Simulation summary

PBE0-D3(BJ)/SMD//B3LYP-D4 with 12 explicit outer waters predicts that the aqueous equilibrium [Pb(H2O)6]²⁺ + C2H4O7P2⁴⁻ ⇌ [Pb(C2H4O7P2)(H2O)]²⁻ + 5 H2O (ligand, in any protonation state: 1-hydroxyethane-1,1-diphosphonate) (remark: the same calculation in ωB97M-V/SMD missed its lab check; the method's mean absolute error on like measurements is 2.2 log units) has a decadic logarithm of the complexation constant at 25 °C of 18.7.

ωB97M-V/SMD//B3LYP-D4 with no outer waters predicts that the reaction [Ag(H₂O)₅]⁺ + C₃H₂O₄²⁻ ⇌ [Ag(C₃H₂O₄)(H₂O)₂]⁻ + 3 H₂O in aqueous solution (ligand, in any protonation state: malonate) (remark: this method missed its lab check; the method's mean absolute error on like measurements is 8.1 log units; a structure keeps a stray imaginary mode) has a decadic logarithm of the complexation constant at 25 °C of 6.8 and a Δ_rG° at 25 °C of -39.1 kJ mol⁻¹.

PBE0-D3(BJ)/SMD//B3LYP-D4 with no outer waters predicts that the formation of [TiCl(H₂O)₅]²⁺ from [Ti(H₂O)₆]³⁺ and Cl⁻ in aqueous solution with release of H₂O (remark: the same calculation in ωB97M-V/SMD missed its lab check; the method's mean absolute error on like measurements is 8.8 log units) has a decadic logarithm of the complexation constant at 25 °C of 12.3.

ωB97M-V/SMD//B3LYP-D4 with no outer waters gives the displacement of 2 H₂O from aqueous [Bi(H₂O)₈]³⁺ by one C₃H₃N₂⁻ anion to form [Bi(C₃H₄N₂)(OH)(H₂O)₅]²⁺ (ligand, in any protonation state: imidazole) (remark: this method missed its lab check; the method's mean absolute error on like measurements is 8.1 log units) a decadic logarithm of the complexation constant at 25 °C of 22.0 and a Δ_rG° at 25 °C of -125.5 kJ mol⁻¹.

PBE0-D3(BJ)/SMD//B3LYP-D4 with 12 explicit outer waters gives [Cu(H₂O)₆]²⁺ + CH₅N ⇌ [Cu(CH₅N)(H₂O)₅]²⁺ + H₂O in water (ligand, in any protonation state: methylamine) (remark: the same calculation in ωB97M-V/SMD missed its lab check; the method's mean absolute error on like measurements is 2.2 log units) a decadic logarithm of the complexation constant at 25 °C of 7.9.

ωB97M-V/SMD//B3LYP-D4 with 12 explicit outer waters gives the aqueous equilibrium [Ru(H2O)6]³⁺ + CH5N ⇌ [Ru(CH5N)(H2O)5]³⁺ + H2O (ligand, in any protonation state: methylamine) (remark: this method missed its lab check; the method's mean absolute error on like measurements is 1.8 log units) a decadic logarithm of the complexation constant at 25 °C of 10.8 and a Δ_rG° at 25 °C of -61.7 kJ mol⁻¹.

r2SCAN-D4/SMD//B3LYP-D4 with 12 explicit outer waters gives the aqueous equilibrium [Fe(H2O)6]²⁺ + C6H5N3 ⇌ [Fe(C6H5N3)(H2O)5]²⁺ + H2O (ligand, in any protonation state: benzotriazole) (remark: the same calculation in ωB97M-V/SMD missed its lab check; the method's mean absolute error on like measurements is 1.9 log units) a decadic logarithm of the complexation constant at 25 °C of 0.8.

ωB97M-V/C-PCM//B3LYP-D4 with no outer waters predicts that [Cr(H₂O)₆]³⁺ + H₂PO₄⁻ ⇌ [Cr(H₂PO₄)(H₂O)₅]²⁺ + H₂O in water (ligand, in any protonation state: phosphate) (remark: the same calculation in ωB97M-V/SMD missed its lab check) has a decadic logarithm of the complexation constant at 25 °C of 19.4.

ωB97M-V/C-PCM//B3LYP-D4 with no outer waters predicts that [Zn(H₂O)₆]²⁺ + C₃H₂O₄²⁻ = [Zn(C₃H₂O₄)(H₂O)₄] + 2 H₂O (aqueous) (ligand, in any protonation state: malonate) (remark: the same calculation in ωB97M-V/SMD missed its lab check) has a decadic logarithm of the complexation constant at 25 °C of 19.2.

r2SCAN-D4/SMD//B3LYP-D4 with 12 explicit outer waters predicts that the reaction of aqueous Mn(HO₂)₂(H₂O)₄ with HO₂⁻ to form Mn(HO₂)₃(H₂O)₃⁻ and H₂O (ligand, in any protonation state: peroxide) (remark: the same calculation in ωB97M-V/SMD missed its lab check; the method's mean absolute error on like measurements is 1.9 log units) has a decadic logarithm of the complexation constant at 25 °C of 1.1.

r2SCAN-D4/SMD//B3LYP-D4 with 12 explicit outer waters gives the aqueous equilibrium [Co(H2O)6]²⁺ + C2H6O7P2²⁻ ⇌ [Co(C2H6O7P2)(H2O)4] + 2 H2O (ligand, in any protonation state: 1-hydroxyethane-1,1-diphosphonate) (remark: the same calculation in ωB97M-V/SMD missed its lab check; the method's mean absolute error on like measurements is 1.9 log units) a decadic logarithm of the complexation constant at 25 °C of 8.7.

ωB97M-V/SMD//B3LYP-D4 with 12 explicit outer waters predicts that the aqueous equilibrium [Cu(H2O)6]²⁺ + CH3O3S⁻ ⇌ [Cu(CH3O3S)(H2O)5]⁺ + H2O (ligand, in any protonation state: methanesulfonate) (remark: this method missed its lab check; the method's mean absolute error on like measurements is 1.8 log units) has a decadic logarithm of the complexation constant at 25 °C of 2.8 and a Δ_rG° at 25 °C of -16.0 kJ mol⁻¹.

LC-ωPBE-D3(BJ)/SMD//B3LYP-D4 with no outer waters predicts that the displacement of 2 H₂O from aqueous [Ru(H₂O)₆]³⁺ by one C₂H₃O₃⁻ anion to form [Ru(C₂H₃O₃)(H₂O)₄]²⁺ (ligand, in any protonation state: glycolate) (remark: the same calculation in ωB97M-V/SMD missed its lab check; the method's mean absolute error on like measurements is 8.8 log units) has a decadic logarithm of the complexation constant at 25 °C of 14.3.

ωB97M-V/C-PCM//B3LYP-D4 with no outer waters predicts that the aqueous equilibrium [Cu(H2O)6]²⁺ + C2H3O3⁻ ⇌ [Cu(C2H3O3)(H2O)4]⁺ + 2 H2O (ligand, in any protonation state: glycolate) (remark: the same calculation in ωB97M-V/SMD missed its lab check) has a decadic logarithm of the complexation constant at 25 °C of 11.8.

ωB97M-V/C-PCM//B3LYP-D4 with no outer waters predicts that [Fe(H₂O)₆]³⁺ + NO₂⁻ ⇌ [Fe(NO₂)(H₂O)₅]²⁺ + H₂O in water (ligand, in any protonation state: nitrite) (remark: the same calculation in ωB97M-V/SMD missed its lab check) has a decadic logarithm of the complexation constant at 25 °C of 14.6.

PBE0-D3(BJ)/SMD//B3LYP-D4 with no outer waters predicts that the aqueous equilibrium [Cr(H2O)6]³⁺ + C2H4O7P2⁴⁻ ⇌ [Cr(C2H4O7P2)(H2O)4]⁻ + 2 H2O (ligand, in any protonation state: 1-hydroxyethane-1,1-diphosphonate) (remark: the same calculation in ωB97M-V/SMD missed its lab check; the method's mean absolute error on like measurements is 8.8 log units) has a decadic logarithm of the complexation constant at 25 °C of 53.9.

PBE0-D3(BJ)/SMD//B3LYP-D4 with 12 explicit outer waters gives the aqueous equilibrium [Ru(H2O)6]³⁺ + C2H8N2 ⇌ [Ru(C2H8N2)(H2O)4]³⁺ + 2 H2O (ligand, in any protonation state: ethylenediamine) (remark: the same calculation in ωB97M-V/SMD missed its lab check; the method's mean absolute error on like measurements is 2.2 log units; a structure keeps a stray imaginary mode) a decadic logarithm of the complexation constant at 25 °C of 22.6.

ωB97M-V/SMD//B3LYP-D4 with 12 explicit outer waters predicts that NH₃ binding to [Co(NH₃)₅(H₂O)]³⁺ in water (giving [Co(NH₃)₆]³⁺ + H₂O) (remark: this method missed its lab check; the method's mean absolute error on like measurements is 1.8 log units) has a decadic logarithm of the complexation constant at 25 °C of 5.9 and a Δ_rG° at 25 °C of -33.6 kJ mol⁻¹.

ωB97M-V/SMD//B3LYP-D4 with 12 explicit outer waters predicts that NH₃ binding to [Ga(NH₃)₄(H₂O)₂]³⁺ in water (giving [Ga(NH₃)₅(H₂O)]³⁺ + H₂O) (remark: this method missed its lab check; the method's mean absolute error on like measurements is 1.8 log units) has a decadic logarithm of the complexation constant at 25 °C of 3.9 and a Δ_rG° at 25 °C of -22.4 kJ mol⁻¹.

ωB97M-V/SMD//B3LYP-D4 with 12 explicit outer waters gives [Cu(H₂O)₆]²⁺ + C₂H₃N₃ ⇌ [Cu(C₂H₃N₃)(H₂O)₅]²⁺ + H₂O in water (ligand, in any protonation state: 1,2,3-triazole) (remark: this method missed its lab check; the method's mean absolute error on like measurements is 1.8 log units) a decadic logarithm of the complexation constant at 25 °C of 2.9 and a Δ_rG° at 25 °C of -16.7 kJ mol⁻¹.

PBE0-D3(BJ)/SMD//B3LYP-D4 with no outer waters predicts that [Zn(C₃H₄N₂)(H₂O)₅]²⁺ + C₃H₄N₂ ⇌ [Zn(C₃H₄N₂)₂(H₂O)₄]²⁺ + H₂O in water (ligand, in any protonation state: pyrazole) (remark: the same calculation in ωB97M-V/SMD missed its lab check; the method's mean absolute error on like measurements is 8.8 log units) has a decadic logarithm of the complexation constant at 25 °C of 1.9.

ωB97M-V/SMD//B3LYP-D4 with no outer waters predicts that the conversion of aqueous [Ru(NO₃)(H₂O)₅]²⁺ to [Ru(NO₃)₂(H₂O)₄]⁺ by uptake of NO₃⁻ and loss of H₂O (ligand, in any protonation state: nitrate) (remark: this method missed its lab check; the method's mean absolute error on like measurements is 8.1 log units) has a decadic logarithm of the complexation constant at 25 °C of 4.0 and a Δ_rG° at 25 °C of -23.0 kJ mol⁻¹.

PBE0-D3(BJ)/SMD//B3LYP-D4 with no outer waters predicts that [Co(H₂O)₆]³⁺ + H₃SiO₄⁻ ⇌ [Co(H₃SiO₄)(H₂O)₅]²⁺ + H₂O in water (ligand, in any protonation state: silicate) (remark: the same calculation in ωB97M-V/SMD missed its lab check; the method's mean absolute error on like measurements is 8.8 log units) has a decadic logarithm of the complexation constant at 25 °C of 21.7.

PBE0-D3(BJ)/SMD//B3LYP-D4 with 12 explicit outer waters predicts that the aqueous equilibrium [FeCl3(H2O)3] + Cl⁻ ⇌ [FeCl4]⁻ + 3 H2O (remark: the same calculation in ωB97M-V/SMD missed its lab check; the method's mean absolute error on like measurements is 2.2 log units) has a decadic logarithm of the complexation constant at 25 °C of -3.3.